DFT results

At the DFT-PBEsol level, ordered SrCd0.5Zn0.5OTe (space group P3m1, No. 156) shows a static k value of 12.2.

According to DFT-PBEsol, rock-salt MgS (space group Fm-3m) has a static k value of 14.6. Experimentally, MgS (Fm-3m) has a static permittivity of 11 (rock salt).

According to GAM, UK2O4 (space group Cmmm, No. 65) has a static k value of 9.6.

At the DFT-PBEsol level, CdSc2SnO6 (space group R3) shows a static k value of 16.5.

At the DFT-r2SCAN level, C4H12I4N2 (space group P-1, No. 2) (at 8 GPa) shows a static k value of 9.3.

According to DFT-r2SCAN, C13H11Br2N2Sb (space group Cm) (at 4 GPa) has a static k value of 5.6.

According to DFT-PBEsol, Rb2HCl (space group P4/mmm, No. 123) has a static k value of 11.6.

At the DFT-r2SCAN level, H8NC3Cl (space group P21/c, No. 14) (+2.4% uniaxial strain along [010], other dimensions held) shows a static k value of 4.1.

According to DFT-PBEsol, Tl2YBiS4 (space group P2/m) (remark: doubtful) has a static k value of 41.1.

According to DFT-PBEsol, spinel Mg2GeO4 (on the lattice of Mg2SiO4) has a static k value of 7.6.

According to DFT-PBEsol, LiIBr2 (space group R-3m) (remark: doubtful) has a static k value of 12.3.

At the DFT-PBEsol level, Li9NSe3 (space group Pm-3m) shows a static k value of 10.9.

According to DFT-PBEsol, NbScBa2O6 (space group Amm2, No. 38) (-3% biaxial strain in the (010) plane) (remark: doubtful) has a static k value of 33.7. Experimentally, unstrained NbScBa2O6 (phase not stated) has a static permittivity of 35.7 (ceramic, microwave).

At the N12 level, BiKF6 (space group R-3, No. 148) shows a static k value of 8.5.

At the DFT-PBEsol level, Al2GaAs3 (space group P3m1, No. 156) (remark: doubtful) shows a static k value of 13.0.

At the DFT-PBEsol level, PbGeSeO6 (space group P312, No. 149) shows a static k value of 18.8.

According to DFT-PBEsol, ordered Sn0.5GeSi1.5N4 (space group Cc, No. 9) has a static k value of 9.9.

According to DFT-PBEsol, BeNaSb (space group P4/nmm, No. 129) (remark: doubtful) has a static k value of 15.6.

According to DFT-PBEsol, ScGaO3 (space group R3m, No. 160) has a static k value of 36.0.

At the DFT-r2SCAN level, ordered Ge0.5Si0.5O2 (space group I41md, No. 109) shows a static k value of 12.4.

According to DFT-PBEsol, UCdO4 (space group R-3m) (+4.5% biaxial strain in the (0001) plane) has a static k value of 26.2.

According to DFT-PBEsol, ZnNaP (space group P-6m2, No. 187) (remark: doubtful) has a static k value of 15.1.

According to DFT-PBEsol, LuZnPO (space group R-3m) (remark: doubtful) has a static k value of 19.0.

According to DFT-r2SCAN, C4H7I2NSe2 (space group Cc, No. 9) has a static k value of 5.5.